free-standing HfO<sub>2</sub> slab (parent phase: polar orthorhombic Pca21, orientation: (100), cation layers: 6), polar axis along c, 1 HCl adsorbed on each surface per 25 Å² cell by one-shot HSE06 on r2SCAN+rVV10 orbitals and geometries (remark: not checked against measurements; sensitive to the arrangement of H; the k-mesh can miss a band edge) => ionisation energy (mean of both faces) 8.44 eV, electron affinity (mean of both faces) 2.96 eV, computed band gap (counting any surface states) 5.48 eV
gas-phase reaction Si(iBu)(NMe2)3 → Si(NMe2)3 + iBu by r2SCAN-D4//PBE0-D3(BJ) => bond dissociation enthalpy at 298 K 332.8 kJ/mol
orthorhombic antipolar Hf<sub>0.5</sub>Zr<sub>0.5</sub>O<sub>2</sub> (space group No. 61, Pbca) containing erbium on 18.8% of its cation sites and charge-balancing oxygen vacancies on 4.69% of its O sites, stress-free, Hf<sub>13</sub>Zr<sub>13</sub>Er<sub>6</sub>O<sub>61</sub> SQS supercell, one configuration by r2SCAN+rVV10 (remark: the antipolar phase is strongly distorted; a more distorted form of the stress-free antipolar phase is lower) => effective coordination number of Er 6.6, mean bond length of Er 2.281 Å, effective coordination number of Hf 6.5, mean bond length of Hf 2.128 Å, effective coordination number of Zr 6.7, mean bond length of Zr 2.141 Å
Al in place of one Si atom 0.3 Å below the Si-terminated C49-TiSi2(021) surface, axes a < c < b by RPBE on rescaled rev-vdW-DF2 geometries (remark: the same calculation in rev-vdW-DF2 missed its lab check on pure metals; the real surface would probably be partly covered by its own adatoms) => substitution energy (Al taken from solid Al, Si returned to solid Si) 0.32 eV, segregation energy (from the like site 5.1 Å deep, negative if this site is favored) 0.18 eV
Hf-site W in free-standing 1T-HfS<sub>2</sub> single layer by rev-vdW-DF2 => most stable charge with Fermi level in mid gap 0.00 e
Mo(110) (clean surface), O atom (in C10H14CuO4; bonded to C, and to 2 Mo of the surface; O-C 1.32 Å, O-surface Mo 2.17 to 2.22 Å) of the adsorbed product of the step Cu(acac)2 → Cu(acac)* + acac*, adsorbate coverage of 0.89 per nm² by RPBE ΔSCF on r2SCAN+rVV10 geometries (remark: not checked against measurements; the product may have lower forms) => core-level O 1s binding-energy shift (relative to O bonded to 2 H in gaseous H2O, after adding the adsorbate-free surface's work function) -3.31 eV
amorphous In-Zn-O with In:Zn = 1:2, O atom (bonded to 3 In and 1 Zn; 3.02 Å from the defect) at interstitial H (charge -1; as H on metal; nearest metals Zn at 1.5 Å, In at 2.2 Å, Zn at 2.5 Å, In at 2.6 Å and Zn at 2.8 Å) by DFT-r2SCAN (remark: not checked against measurements; a learned potential made the glass; usually not the lowest form at this charge; includes a lasting rearrangement of the glass; without the cell's charged background, about 0.2 eV higher per unit of positive charge; with the core hole its sign may differ) => initial-state O 1s binding-energy shift (relative to its element's mean in the defect-free film) 0.29 eV, initial-state O 1s binding-energy shift (relative to the same atom without the defect) -0.09 eV
oxidative addition reaction Ru(CO)<sub>3</sub> + CH<sub>3</sub>OH → RuH(CH<sub>3</sub>O)(CO)<sub>3</sub> in the gas phase by ωB97M-V//ωB97X-D3(BJ) (remark: this method missed its lab check on transition metals' reaction enthalpies) => reaction enthalpy at 298 K -127.9 kJ/mol, Gibbs energy of reaction at 100 °C and 1 bar -65.9 kJ/mol, Gibbs energy of reaction at 200 °C and 1 bar -48.8 kJ/mol, Gibbs energy of reaction at 300 °C and 1 bar -31.7 kJ/mol, Gibbs energy of reaction at 400 °C and 1 bar -14.8 kJ/mol
amorphous oxide with a metal composition of In:Ga:Zn = 2:1:1, In atom (bonded to 6 O; 2.68 Å from the defect) at interstitial H (charge -1; as a hydroxyl; nearest metals Ga at 2.3 Å, Zn at 2.5 Å, In at 2.7 Å, In at 2.8 Å and Zn at 2.8 Å) by DFT-r2SCAN (remark: not checked against measurements; a learned potential made the glass; it may ionize in a larger cell; metals trap two of the electrons, and in HSE06 such forms are almost never as stable as charge +1; includes a lasting rearrangement of the glass; without the cell's charged background, about 0.2 eV higher per unit of positive charge; with the core hole its sign may differ) => initial-state In 1s binding-energy shift (relative to its element's mean in the defect-free film) 0.02 eV, initial-state In 1s binding-energy shift (relative to the same atom without the defect) 0.44 eV
pair of neutral Cu and Kr atoms in vacuum, lowest electronic state found, relative to the separated-atom limit by scalar-relativistic MP2 (remark: not checked against measurements) => interaction energy (0.35 Å apart) 4611.5 eV, interaction energy (0.4 Å apart) 3190.7 eV, interaction energy (0.45 Å apart) 2296.2 eV, interaction energy (0.5 Å apart) 1676.3 eV, interaction energy (0.6 Å apart) 939.9 eV, interaction energy (0.7 Å apart) 544.2 eV
amorphous oxide with a metal composition of In:Ga:Zn = 4:2:3, Zn atom (bonded to 4 O; 3.69 Å from the defect) at an O vacancy holding one H (charge +1; as H on metal; the missing O was bonded to 1 In, 1 Ga and 2 Zn; nearest metals Zn at 1.8 Å, Zn at 2.1 Å, In at 2.5 Å, Ga at 2.9 Å and Zn at 3.4 Å) by LAK on r2SCAN geometries (remark: such values missed their lab check; a learned potential made the glass) => quadrupole coupling C_Q of ⁶⁷Zn 25.4 MHz
non-crystalline TiO<sub>2</sub> with 4.1 surface OH groups per square nanometer, reaction O-H* + Ru(C6H6)(chd) → O-Ru(C6H6)(chd·H)* (Ru(C6H6)(chd) = (benzene)(1,3-cyclohexadiene)ruthenium), 1.46 nm² slab cell, gas phase at 10 Pa by transition-state theory on r2SCAN+rVV10 (remark: this method missed its lab check on sticking probabilities; a lower path may exist; one patch of a glass that a learned potential made) => Arrhenius activation energy of the reaction from the adsorbed state (250 °C) 0.40 eV, log10 of the prefactor of the reaction from the adsorbed state in s⁻¹ (250 °C) 11.8, log10 of the rate constant of the reaction from the adsorbed state in s⁻¹ (250 °C) 7.9, log10 of the reverse rate constant in s⁻¹ (250 °C) 6.5, log10 of the forward rate per site in s⁻¹, ignoring the reverse reaction (250 °C) 3.6
amorphous Al2O3 with 7.2 OH per nm², reaction [C6H6N]* + W(CO)6 → [C6H6N]W(CO)5* + CO at a full inhibitor layer of aniline (bound by aniline + OH* → C6H6N* + H2O; 4.5 per nm²), 1.11 nm² cell, gas at 10 Pa by transition-state theory on optB88-vdW//r2SCAN+rVV10 (remark: not checked against measurements; a structure isn't fully relaxed; from a constrained structure, not a true saddle; one patch of a glass that a learned potential made; the final products' energy is unknown; the slab has a lower form; with estimated vibrations) => log10 of the net rate per site in s⁻¹, ignoring competing reactions (150 °C) -54.8, log10 of the net rate per site in s⁻¹, ignoring competing reactions (250 °C) -44.4, log10 of the net rate per site in s⁻¹, ignoring competing reactions (350 °C) -37.4
SiOCl⁺ formation from gaseous SiOCl<sub>2</sub>⁺ by neutral loss of Cl by ωB97M-V//ωB97X-D3(BJ) (remark: not checked against measurements) => dissociation energy at 0 K 3.01 eV
zinc blende Ge<sub>0.5</sub>Si<sub>0.5</sub>, Ta<sub>i</sub> defect by r2SCAN with HSE06 band edges (remark: a lower state may be missing) => zero phonon line (electron capture at charge +1) 0.59 eV, relaxation energy (electron capture at charge +1) 0.11 eV, mean phonon energy (electron capture at charge +1) 26 meV, lower bound on the Huang Rhys factor (electron capture at charge +1) 4.5, classical barrier to nonradiative capture (electron capture at charge +1) 0.48 eV, emission width at 300 K (electron capture at charge +1) 0.19 eV
zinc monoxide (ZnO), (V<sub>Zn</sub> + Si<sub>Zn</sub>) complex, charge +1, spin 1/2, about C1 symmetry, nucleus: Zn with 4 O at 1.97 to 1.98 Å, 3.56 Å from the atom with the most spin by DD-PBE0 on HSE06 geometries => net spin on the atom (in its Voronoi cell) -0.001 electrons